* LiLuScTaO6 (No. 7): an optimally tuned hybrid (PBE-based) tuned short-range Fock exchange fraction α 27.2 %, spatial spread of the Wannier orbital on which the hybrid functional is tuned 1.07 Å²